Simulation summary

paired Nb_W and F_Se substitutionals at adjacent sites in free-standing monolayer 2H-WSe$_2$ / r2SCAN+rVV10 (remark: not checked against measurements) / E$_b$ (positive if bound) for neutral defects: 1.60 eV
C on Te's site beside a vacancy of Te in the same plane in free-standing monolayer 2H-MoTe2 / rev-vdW-DF2 (remark: not checked against measurements) / E$_b$ (positive if bound) for neutral defects: 0.04 eV
Zr_Mo + H adatom pair in a suspended 2H-MoSe$_2$ monolayer / r2SCAN+rVV10 (remark: the same atoms are lower as another defect; not checked against measurements) / E$_b$ (positive if bound) for neutral defects: 1.34 eV